Calculated properties

1. *SiHF3 → *SiF3 + *H over Ir(211): harmonic transition-state theory on RPBE//rev-vdW-DF2 (remark: it probably has a faster way to split; DFT didn't follow the whole path; the reactant is unbound in this method, so this means little) log10 of the forward rate constant in s⁻¹ at 200 °C 2.3, log10 of the forward rate constant in s⁻¹ at 300 °C 3.9, log10 of the forward rate constant in s⁻¹ at 400 °C 5.1
2. bixbyite indium oxide (space group Ia-3, cubic), ruthenium incorporated on the indium sublattice (Ru_In), charge +2, spin 3/2, on the In site with 6 O at a mean 2.18 Å, about S6 symmetry, nucleus: In with 6 O at 2.10 to 2.33 Å, 3.36 Å from the atom with the most spin, mean of 6 alike: HSE06 hybrid DFT (remark: the isotropic part lacks core polarization) ¹¹⁵In isotropic hyperfine constant 28.1 MHz, b(¹¹⁵In) (A∥ = a + 2b) 2.61 MHz
3. amorphous SiO2 with 4.1 OH per nm², bis(ethylcyclopentadienyl)ruthenium adsorbed on a full inhibitor layer of butanoic acid (bound by nPrCOOH + OH* → C4H7O2* + H2O; 3.4 per nm²), less one molecule per cell,, 1.45 nm² cell: HSE06-D3(BJ)//r2SCAN+rVV10 (remark: not checked against measurements; one patch of a glass that a learned potential made; the slab has a lower form) energy of molecular adsorption, with negative values meaning bound -0.79 eV
4. Br-doped 2H-MoSe2 (P63/mmc) with 1.56% of Se sites substituted (5.0×10²⁰ cm⁻³), bulk layered crystal, periodic array of neutral dopants, at the undoped r2SCAN+rVV10 lattice, no spin-orbit coupling: r2SCAN on r2SCAN+rVV10 geometries (remark: not checked against measurements; one dopant per cell can't show mixed charge states) number of delocalised electrons contributed per dopant 1
5. amorphous InGaZnO4 with 6.9 OH per nm², reaction O-H* + Hf(NMe2)4 → O-Hf(NMe2)3* + HNMe2 (Hf(NMe2)4 = tetrakis(dimethylamido)hafnium) at a full inhibitor layer of butanethiol (bound by BuSH + OH* → C4H9S* + H2O; 5.2 per nm²), 1.16 nm² cell, gas at 10 Pa: transition-state theory on rev-vdW-DF2//r2SCAN+rVV10 (remark: not checked against measurements; from a constrained structure, not a true saddle; one patch of a glass that a learned potential made; the final products' energy is unknown; the slab has a lower form; with estimated vibrations) log10 of the net rate per site in s⁻¹ at 150 °C, ignoring competing reactions -63.3, log10 of the net rate per site in s⁻¹ at 250 °C, ignoring competing reactions -52.3, log10 of the net rate per site in s⁻¹ at 350 °C, ignoring competing reactions -44.8
6. reaction CHNH2* → NH2* + CH* on Ru/Si-terminated CsCl-type RuSi(110): harmonic transition-state theory on r2SCAN+rVV10//rev-vdW-DF2 (remark: the same calculation in rev-vdW-DF2 missed its lab check on barriers) log10 of the forward rate constant in s⁻¹ at 200 °C -2.1, log10 of the forward rate constant in s⁻¹ at 300 °C 0.3, log10 of the forward rate constant in s⁻¹ at 400 °C 2.1, log10 kb (s⁻¹ per site, unit coverages) at 300 °C 1.0
7. bare (100) face of TiN, bis(tert-butylimido)bis(dimethylamido)molybdenum adsorbed on a full inhibitor layer of bis(dimethylamino)dimethylsilane (bound by SiMe2(NMe2)2 → SiC4H12N* + C2H6N*; 1.1 per nm²), 1.78 nm² cell: transition-state theory on optB88-vdW//r2SCAN+rVV10 (remark: not checked against measurements; with estimated vibrations) Arrhenius E_des for intact molecular desorption at 250 °C 0.96 eV, log10 of the molecular desorption rate constant in s⁻¹ at 150 °C 8.2, log10 of the molecular desorption rate constant in s⁻¹ at 250 °C 10.4, log10 of the molecular desorption rate constant in s⁻¹ at 350 °C 11.9
8. 4H-silicon carbide (space group P6_3mc, hexagonal), gallium incorporated on the silicon sublattice (Ga_Si), 4H polytype, charge 0, spin 1/2, on the hexagonal site of Si, about C1 symmetry, nucleus: Si with 4 C at 1.87 to 1.90 Å, 4.86 Å from the atom with the most spin: HSE06 hybrid DFT Voronoi atomic spin population ρ 0.010 electrons, s-orbital spin population in the atom's PAW sphere -0.002 electrons, l = 1 component of the spin population in the atom's PAW sphere 0.005 electrons, Nd↑ − Nd↓ in the atom's PAW sphere 0.007 electrons
9. dissociation of adsorbed Ti(C2H5)(CH3)Cl2 into adsorbed Ti(CH3)Cl2 and C2H5 on the Al-terminated Al3Ti(110) surface: r2SCAN+rVV10//rev-vdW-DF2 (remark: this method puts whole depositions too far uphill; may include the slab's own magnetism) ΔE_rxn (species adsorbed separately) 0.23 eV
10. (-111)-oriented monoclinic HfO2 after surface hydroxylation (2.3 × 10¹⁴ terminal and 2.3 × 10¹⁴ bridging OH groups/cm²), O atom (in C8H8O2Ru; bonded to C) of the adsorbed product of the step Ru(chd)(CO)3 → Ru(chd)(CO)2* + CO (chd = 1,3-cyclohexadiene), coverage 0.76 per nm²: PBEsol ΔSCF on r2SCAN+rVV10 geometries (remark: its lab check passed, but had no case like this; the product may have lower forms) EB(O 1s) (adsorbate-free surface E_vac = 0, calibrated to one experimental line) 538.11 eV, O 1s CLS relative to the substrate component 2.76 eV
11. the gas-phase ion-pair formation e⁻ + BMe2Br → BMe2⁺ + Br⁻ + e⁻: CCSD(T)//ωB97X-D3(BJ) (remark: not checked against measurements) 0 K thermochemical threshold energy 7.34 eV
12. 2L-PtS2 (antiparallel, AbC AcB → AbC BaC sliding), at +4% biaxial strain, sites lettered from the bottom, anions in capitals: r2SCAN+rVV10 (remark: not checked against measurements) a (constrained to the lattice constant of an identically strained monolayer) 3.668 Å, change in the electrostatic potential discontinuity, top-side minus bottom-side vacuum -198.0 mV, half the magnitude of the change in 2D out-of-plane polarization on switching 0.877 pC/m, interlayer BE 20.30 meV Å⁻², activation energy for interlayer sliding 27.42 meV per unit cell, energy barrier per unit area for interlayer sliding 2.353 meV Å⁻²
13. first transition state in the aqueous cleavage of the Si-H bond of Si(OSiH3)2(SiH3)-H (a cluster model of silicon's native oxide) by water, 3 further explicit waters, in pure water, associative path; at this point: Si-O forms and 2 H transfers: B3LYP-D4/C-PCM interatomic distance r(Si-H) for the bond to the departing group 1.485 Å, imag. freq. (abs. value) 413 1/cm, forming Si–O bond distance 1.838 Å, forming bond–leaving group bond angle 85 °
14. non-crystalline In–Ga–Zn oxide with [In]:[Ga]:[Zn] = 2:1:2, hydroxyl's O at an O vacancy holding two H (charge +2): r2SCAN ΔSCF (remark: a learned potential made the glass; some sites aren't minima in HSE06) 1σ width of the O 1s core-level shift (CLS) distribution for 4 sites 0.30 eV
15. second transition state (TS2) on the pathway in which NH2O⁻ attacks GeH2(SiH3)-SiH3 (a cluster representing SiGe) in water and breaks its Ge–Si bond, 3 further explicit waters, etchant at 1 mol/L, direct path with no adduct; at this point: Ge-O forms and H transfer: ωB97M-V/SMD//B3LYP-D4 charge of the central Ge in Knizia's intrinsic atomic orbital scheme 0.62 e, IAO charge on the leaving Si 0.02 e, Wiberg bond order (WBO) of the forming germanium–oxygen bond 0.22
16. a-Al2O3 with an OH site density of 7.2 sites/nm², Mo(CO)6 adsorbed on a full inhibitor layer of bis(dimethylamino)dimethylsilane (bound by SiMe2(NMe2)2 + H* → SiC4H12N* + C2H7N; 1.8 per nm²), 1.11 nm² cell: transition-state theory on r2SCAN+rVV10 (remark: not checked against measurements; one patch of a glass that a learned potential made; the slab has a lower form; with estimated vibrations) Arrhenius E_des for intact molecular desorption at 250 °C 0.42 eV, log10 of the pre-exponential for desorption of the adsorbed molecule without reaction, in s⁻¹, at 250 °C 16.4, log10 of the molecular desorption rate constant in s⁻¹ at 150 °C 11.4, log10 of the molecular desorption rate constant in s⁻¹ at 250 °C 12.3, log10 of the molecular desorption rate constant in s⁻¹ at 350 °C 13.0
17. non-crystalline In–Ga–Zn oxide with [In]:[Ga]:[Zn] = 1:3:2, O atom (bonded to 1 In, 1 Ga and 2 Zn; 3.32 Å from the defect) at an O vacancy (charge +2; the missing O was bonded to 1 In, 1 Ga and 1 Zn; nearest metals In at 2.4 Å, Zn at 2.4 Å, Ga at 3.2 Å, Ga at 3.3 Å and In at 3.4 Å): r2SCAN meta-GGA (remark: such values missed their lab check; a learned potential made the glass; includes a lasting rearrangement of the glass) nuclear quadrupole coupling constant C_Q of ¹⁷O -2.52 MHz, EFG asymmetry parameter η 0.86
18. the gas-phase dissociation Zn(SH)2⁻ → Zn(SH) + SH⁻: ωB97M-V//ωB97X-D3(BJ) (remark: not checked against measurements) 0 K dissociation energy 1.98 eV
19. reaction CoCp(CO)2* + H* → Co(CO)2* + CpH* on Co/Si-terminated CoSi(100): optB88-vdW//rev-vdW-DF2 (remark: the same calculation in rev-vdW-DF2 missed its lab check; only an estimate, as no saddle converged) transition-state energy relative to the separately adsorbed reactants 1.22 eV
20. Si(100)-(2×1), with one OH and one H on each dimer, and every OH on the same side of the row, surface O atom (bonded to H and Si, and to Hf of the adsorbate; donating an H bond to O; level with the adsorbate-free surface's top heavy atom) beside intact adsorbed HfBr4, coverage 0.85 per nm²: r2SCAN+rVV10 internuclear distance of the oxygen-hydrogen bond 0.99 Å, internuclear distance of the oxygen-silicon bond 1.74 Å, O–Hf bond length to the adsorbate 2.24 Å, H···O hydrogen-bond length (as donor) 1.88 Å
21. gaseous Si(NEt2)(OMe)2, name: (diethylamido)dimethoxosilicon: ωB97M-V without VV10//ωB97X-D3(BJ) permanent electric dipole moment 1.20 D
22. reaction Ru(dmpd)* + H* → Ru* + Hdmpd* on Ru(0001), Hdmpd: 2,4-dimethyl-1,3-pentadiene, dmpd: 2,4-dimethylpentadienyl: rev-vdW-DF2 (remark: this method missed its lab check; the saddle is only one stage's, and another may be higher; DFT didn't follow the whole path) transition-state energy relative to the separately adsorbed reactants 1.27 eV
23. O_i defect in amorphous In-Ga-Zn oxide, cation ratio In:Ga:Zn = 2:1:3, at a site where it rests at charge 0 as a peroxide ion, with O bonded to Zn at 1.99 Å, Zn at 2.01 Å, Zn at 2.41 Å, and O bonded to Zn at 2.05 Å, Zn at 2.18 Å, In at 2.27 Å, Fermi level at the conduction band minimum, against ½O2: HISS (remark: a learned potential made the glass; not checked against measurements, and a related check on crystals missed; a single hole may be bound too weakly; one site in one model) formation energy of the defect in the -1 charge state 0.15 eV
24. reactant complex (RC) for Al(CH3)3 + Si(O)(OSiH3)3 → Al(CH2)(CH3)2 + Si(OH)(OSiH3)3 in the gas phase, doublet; second reactant: a molecular model of a non-bridging oxygen, which is an Si-O radical; surface modeled: silica: ωB97M-V//ωB97X-D3(BJ) (remark: not checked against measurements) enthalpy relative to the separated reactants at 298 K -276.1 kJ/mol
25. B2 nickel monoaluminide, copper incorporated on the nickel sublattice (Cu_Ni): r2SCAN meta-GGA (remark: not checked against measurements) relaxation volume ΔV_rel 2.0 Å3, strain derivative of the formation energy under tensile biaxial strain in the (001) plane -16 meV/%, formation energy change per unit tensile strain under [100] uniaxial stress -5 meV/%
26. interstitial hydrogen near the Si4O5N2/Si(001) heterointerface, 1.9 Å into the amorphous Si4O5N2 from interface 2, bonded to 1 N at charge +1, bonded to 1 Si at charge -1: TASK (remark: one site in one model; shallow levels aren't counted; its depth differs with its charge) energetically favored charge state with EF at the VBM of silicon 1 e, stable charge q with the Fermi energy at the bottom of the Si conduction band -1 e
27. the reaction CC(O)O* → CO2* + C* on Mo(321): optB88-vdW//rev-vdW-DF2 (remark: not checked against measurements) ΔE_rxn (species adsorbed separately) 0.05 eV
28. gas-phase dissociative electron attachment e⁻ + Si(tBu)Cl2 → SiCl2⁻ + tBu: r2SCAN-D4//ωB97X-D3(BJ) (remark: not checked against measurements) 0 K thermochemical threshold energy 0.35 eV
29. the gas-phase addition WO2Cl2 + HCl → WO(OH)Cl3: PBE0-D3(BJ)//ωB97X-D3(BJ) (remark: not checked against measurements; part of the path wasn't followed, so the barrier may be higher) singlet TS enthalpy relative to isolated reactants (T = 298 K) 26.3 kJ/mol
30. PdSrTl2 (space group Cmcm, orthorhombic), r2SCAN structure, axes a < c < b: LAK + Boltzmann transport with a constant mean free path (remark: not checked against measurements) [ρ(B) − ρ(0)]/ρ(0) (orbital, B ⊥ J, mean of three axes, Bλ = 100 T nm) 3.1 %, [ρ(B) − ρ(0)]/ρ(0) (orbital, B ⊥ J, mean of three axes, Bλ = 1000 T nm) 63 %, orbital magnetoresistance with field parallel to current (average of three axes, B times mean free path = 100 T nm) 1.4 %, orbital magnetoresistance with field parallel to current (average of three axes, B times mean free path = 1000 T nm) 20 %
31. amorphous In-Ga-Zn oxide (In:Ga:Zn = 1:3:6), O atom (neighbours Zn at 1.82 Å (which has 4 O), Zn at 1.89 Å (4 O), Zn at 1.91 Å (4 O); 2.63 Å from the defect) at an O vacancy (charge +2; the missing O was bonded to 1 Ga and 2 Zn; nearest metals Zn at 1.9 Å, Ga at 2.4 Å, Zn at 2.5 Å, Ga at 2.8 Å and Zn at 3.6 Å), 1 eV broadening, energy scale calibrated to ZnO's measured peak: LAK with a full core hole on r2SCAN geometries (remark: not checked against measurements; a learned potential made the glass) O K-edge absorption intensity at the top of peak 1 of 5 (as a cross section) 0.72 Mb, absolute height of the 2nd of 5 peaks in the oxygen K-edge absorption spectrum 0.76 Mb, O K-edge absorption cross section at the 3rd of 5 peaks 0.62 Mb, peak absorption cross section σ_peak at the oxygen K edge (4th peak out of 5) 0.50 Mb, peak absorption cross section σ_peak at the oxygen K edge (5th peak out of 5) 0.70 Mb
32. bilayer of MoSSe (S-Mo-Se from the bottom) in AbA CaC stacking, sites lettered from the bottom, anions in capitals: HSE06 on r2SCAN+rVV10 geometries (remark: not checked against measurements) valence band edge Ev at the zone centre relative to the vacuum above the top surface -4.828 eV, fraction of the VBM probability density in layer 1 from the bottom 84 %, fraction of the VBM probability density in layer 2 from the bottom 16 %, K-valley conduction band edge Ec relative to the vacuum level on the upper side -3.631 eV, share of the CBM partial charge density in layer 1 from the bottom 0.00 %, share of the CBM partial charge density in layer 2 from the bottom 100 %